First-principles data

Zr2CS MAX phase (space group P63/mmc), Cl substituting for S, 1 in 8 | r2SCAN meta-GGA | density of states within about 0.4 eV of the Fermi level: 0.251 states/eV per atom
OsSe2 (space group No. 205) | DFT (PBE) (remark: doubtful) | density of states within about 0.4 eV of the Fermi level: 0.082 states/eV per atom
TiWTe4 (space group No. 187) | r2SCAN meta-GGA (remark: doubtful: the average over energy may be far from the value at the Fermi level itself, and can even change the other way) | density of states within about 0.4 eV of the Fermi level: 0.326 states/eV per atom
Zr5C2N3 (space group R-3m), S substituting for C, 1 in 8 | DFT (PBE) | density of states within about 0.4 eV of the Fermi level: 0.293 states/eV per atom
rock-salt TiN, neutral V_{Ti}, supercell size: 32 atoms | DFT (PBE) (remark: doubtful: the k-mesh, or the interpolation on it, may be too coarse) | density of states within about 0.4 eV of the Fermi level: 0.411 states/eV per atom
AuAg3Mg4 (space group No. 229), neutral Mg_{Au}, supercell size: 64 atoms | r2SCAN meta-GGA | density of states within about 0.4 eV of the Fermi level: 0.271 states/eV per atom
SnGe3 (space group No. 115), neutral Sn_{Ge} (next to 4 Ge), supercell size: 32 atoms | DFT (PBEsol) | density of states within about 0.4 eV of the Fermi level: 0.066 states/eV per atom
theta-Ga2Cu | vdW-DF-C09 | density of states within about 0.4 eV of the Fermi level: 0.236 states/eV per atom